crystal & space group & theory & remark & result \\
\hline
CrBi$_2$S$_4$Cl & C2/m & r2SCAN+rVV10 & - & maximum atomic magnetic moment μ$_{max}$ 2.79 μB; magnetisation μ$_{0M}$ 0.00 T; lowest energy among non-FM spin configurations, referenced to FM -4 meV per magnetic atom \\
tantalum chromium boride (Ta$_2$CrB$_6$) & P6/mmm & PBEsol & - & maximum atomic magnetic moment μ$_{max}$ 1.43 μB; magnetisation μ$_{0M}$ 0.22 T; abs((N_↑ − N_↓)/(N_↑ + N_↓)) at E$_F$ 11 %; lowest energy among non-FM spin configurations, referenced to FM 18 meV per magnetic atom \\
tungsten nickel silicide (WNiSi) & P3m1 & r2SCAN & the magnetic order is undecided & maximum atomic magnetic moment μ$_{max}$ 0.43 μB; magnetisation μ$_{0M}$ 0.12 T; abs((N_↑ − N_↓)/(N_↑ + N_↓)) at E$_F$ 8 %; lowest energy among non-FM spin configurations, referenced to FM 1.9 meV per magnetic atom \\
Mn$_2$RbPSe & I4mm & r2SCAN+rVV10 & - & maximum atomic magnetic moment μ$_{max}$ 3.88 μB; magnetisation μ$_{0M}$ 0.00 T; lowest energy among non-FM spin configurations, referenced to FM -476 meV per magnetic atom \\